First-principles data

We ran PBEsol on HSE06 geometries on an arsenic-on-silicon substitution adjacent to a carbon interstitial in 4H-silicon carbide (4H polytype, charge 0, spin 1/2, on the hexagonal site of Si, about Cs symmetry, nucleus: Si with 5 C at 1.85 to 2.16 Å, 2.16 Å from the atom with the most spin, mean of 2 alike) and found that its spin density integrated over the atom's Voronoi cell is 0.037 electrons.